First-principles data

| formula | case | theory | remark | log10 of the rate constant of crossing the barrier in s⁻¹ (from the adsorbed state, 25 °C) | log10 of the rate constant of crossing the barrier in s⁻¹ (from the adsorbed state, 250 °C) | log10 of the rate constant of crossing the barrier in s⁻¹ (from the adsorbed state, 600 °C) |
|---|---|---|---|---|---|---|
| H-terminated Si(111) with one H per top-layer Si atom | etch step (*Si)SiF3 + HF(g) + NH3(g) → *SiH + NH3(g) + SiF4(g) (HF breaking the last Si-Si back bond, with NH3 as the proton's relay; once the site has reacted with 2 HF), surface unit cell of 1.15 nm² | transition-state theory on RPBE//r²SCAN+rVV10 | r2SCAN+rVV10 missed its lab check on barriers | -3.7 | 2.3 | 5.4 |